DFT results

With r2SCAN+rVV10, we obtain for Ru₆Ti₆GeAsP₄ in P6̄2m, No. 189 a magnetization M of 0.00 μB/atom. Calculations on Pt₃SrSi in P4mm, No. 99 with PBEsol yield a magnetization M of 0.00 μB/atom. Calculations on Ti₄Y₂O₁₁ in R3̄c, No. 167 with r2SCAN yield a magnetization M of 0.00 μB/atom. With r2SCANh, we obtain for Hf₄Rb₄Ge₃O₁₆ in Pba2, No. 32 a magnetization M of 0.00 μB/atom. Calculations on PbCdTe2 in P-421m with r2SCAN+rVV10 yield a magnetization M of 0.00 μB/atom. Calculations on La2ZrSe5 in Pnma with r2SCAN+rVV10 yield a magnetization M of 0.00 μB/atom. Calculations on GaBaSiH in R3m, No. 160 with HSE06+D3 yield a magnetization M of 0.00 μB/atom. With r2SCAN, we obtain for Sc₂SrO₄ in Cmcm, No. 63 a magnetization M of 0.00 μB/atom.